{"compound": "TaAgBa2O6", "space_group": "Fm-3m", "method": "r2SCAN meta-GGA", "electron effective mass mn* (density of states) [m₀]": 7.1, "effective density of states for electrons at T = 300 K [cm^-3]": 4.7e+20, "separation between the lowest conduction band and the next one of the same spin [eV]": 0.00, "valence-band hole effective mass [m₀]": 0.43, "density of states effective mass of holes [m₀]": 2.8, "hole effective density of states (Nv) at 300 K [cm^-3]": 1.2e+20}
{"compound": "Cs8Ag2HgO", "space_group": "P-1", "method": "r2SCAN meta-GGA", "V/N [Å³/atom]": 57}
{"compound": "Fr2K4Fe2O5", "space_group": "C2/m", "method": "r²SCAN+U", "modulus of the Fe atomic spin moment with SO coupling [μB]": 3.20}
{"compound": "Pb2SrGeTe4", "space_group": "P2/m", "method": "HSE06 hybrid DFT", "computed band gap [eV]": 1.0}